bare Cu(111) slab, bis(cyclopentadienyl)cobalt adsorbed, 0.88 nm² cell | r2SCAN+rVV10 | shortest carbon–copper distance, from the molecule to the surface: 2.84 Å | net Bader charge of the adsorbed molecule: 0.29 e